{"compound": "SrGe2 (strontium germanide)", "space_group": "P6/mmm", "method": "PBE", "formation energy [eV/atom]": -0.4}